Computed values

formula  system  functional  remark  result
clean ruthenium (0001) surface  reaction RuO4 → RuO3* + O* at a full inhibitor layer of butylphosphonic acid (bound by BuPO3H2 → PC4H10O3* + ½ H2; 5.7 per nm²), less one molecule per cell,, surface cell area 1.57 nm², p = 10 Pa  transition-state theory on optB88-vdW//r2SCAN+rVV10  not checked against measurements; from a constrained structure, not a true saddle; other bonds change too; the adsorbed precursor is ionized, so this holds only at about one per cell; the rate leaves out the wait in a deeper state, so may be far too fast; the reference layer relaxed to a lower form; the top is only an upper limit; the top may be a constrained point on the way into the layer; with estimated vibrations  kB T² d ln k/dT for the reaction from the adsorbed state at 250 °C 0.10 eV
non-crystalline HfO2 with 6.7 surface OH groups per square nanometer  full inhibitor layer of (dimethylamino)dimethyl(octyl)silane (bound by SiMe2(nOct)(NMe2) + H* → SiC10H23* + C2H7N), 2.5 molecules per nm² in a 1.19 nm² surface cell  r2SCAN+rVV10  one patch of a glass that a learned potential made; sensitive to the site; this layer may not form  largest opening diameter after removal of the most weakly bound molecule 1.9 Å; fraction of surface area covered by the molecules' vdW spheres 0.96; diameter of the largest pinhole in the layer 1.6 Å; average adsorbate height above the surface (to the top atom of each molecule) 8.9 Å
clean tungsten (110) surface  reaction [C6H12BO2]* + HfCl4 → Cl* + [C6H12BO2]HfCl3* at a full inhibitor layer of pinacolborane (bound by HBpin → BC6H12O2* + ½ H2; 2.7 per nm²), 1.48 nm² surface unit cell  r2SCAN+rVV10  -  reacting Hf-B distance at the transition state 2.70 Å; reacting Hf-Cl distance at the transition state 2.62 Å; reacting Cl-W distance at the transition state 2.94 Å
bare (100) face of TiN  reaction Ru(tmm)(CO)3 → Ru(tmm)(CO)2* + CO* (Ru(tmm)(CO)3 = tricarbonyl(trimethylenemethane)ruthenium) at a full inhibitor layer of 1,3-diisopropylimidazol-2-ylidene (bound by IiPr → C9H15N2* + ½ H2; 1.7 per nm²), surface cell area 1.78 nm², p = 10 Pa  transition-state theory on r2SCAN+rVV10  not checked against measurements; from a constrained structure, not a true saddle; its electronic state is in doubt; the product can fall back, so it assumes a further step that takes 1 s; with estimated vibrations  log10 of net reaction events per site per second at 150 °C, disregarding competing reactions -13.0; log10 of net reaction events per site per second at 250 °C, disregarding competing reactions -13.1; log10 of net reaction events per site per second at 350 °C, disregarding competing reactions -13.1
amorphous SiO2 with 4.1 OH per nm²  reaction O-H* + SiH2I2 → O-SiHI2* + H2 at a full inhibitor layer of (dimethylamino)trimethylsilane (bound by SiMe3(NMe2) + H* → SiC3H9* + C2H7N; 2.8 per nm²), less one molecule per cell,, 1.45 nm² cell  HSE06-D3(BJ)//r2SCAN+rVV10  not checked against measurements; a higher saddle may lie on the way; an unconfirmed saddle; one patch of a glass that a learned potential made; the slab has a lower form  saddle-point energy relative to the isolated reactants 1.22 eV; energy barrier with respect to the adsorbed state 1.92 eV; TS energy on the inhibited surface relative to that on the uninhibited surface, each at its best site 0.70 eV
bare Cu(110)  reaction C4H9S* → C4H9* + S* at a full inhibitor layer of butanethiol (bound by BuSH → C4H9S* + ½ H2; 5.6 per nm²), 1.08 nm² cell  transition-state theory on optB88-vdW//r2SCAN+rVV10  r2SCAN+rVV10 missed its lab check on layers' densities and losses; other bonds change too; with estimated vibrations  Arrhenius activation energy for the forward reaction (250 °C) 1.13 eV; log10 of the forward rate constant in s⁻¹ at 250 °C 2.7; log₁₀ of the forward reaction rate per surface site (s⁻¹) at 250 °C, back reaction ignored 2.7